compound & symmetry & system & method & result \\
\hline
TiNb2Ru3 & P4/mmm & - & GGA-PBEsol & volume 15.0 Å³/atom \\
LaPtSn intermetallic & P$\bar{6}$m2, No. 187 & biaxially strained by -2.4% in the (11$\bar{2}$0) plane & HSEsol & density of states within about 0.2 eV of the Fermi level 0.296 states/eV per atom; mean Fermi velocity 6.408 10⁵ m/s; mean in-plane stress, positive in tension -2.801 GPa \\